Computed values

An O atom (neighbours Zn at 1.88 Å (which has 3 O), Zn at 1.93 Å (4 O), In at 2.01 Å (4 O); 3.39 Å from the defect) at an O vacancy (charge +2; the missing O was bonded to 2 In and 1 Zn; nearest metals Zn at 2.8 Å, In at 2.9 Å, Zn at 3.2 Å, In at 3.3 Å and Ga at 3.6 Å) in amorphous InGaZnO4 of low density (5.53 g/cm³) (1 eV broadening, energy scale calibrated to ZnO's measured peak) was studied in r2SCAN with half a core hole (remark: such values missed their lab check; a learned potential made the glass), where its oxygen K-edge XAS onset (0.25 Mb cross-section threshold) equals 531.15 eV, its O K-edge XAS intensity-weighted average energy (IWAE, 528–548 eV) equals 538.76 eV, its X-ray absorption peak energy E_p (O K edge, 1st of 4 peaks) equals 534.1 eV, its O K-edge NEXAFS peak energy (2nd peak out of 4) equals 536.1 eV, its O K-edge photoabsorption peak location (no. 3 of 4) equals 540.9 eV and its O K-edge XANES peak energy (peak 4 of 4) equals 547.4 eV.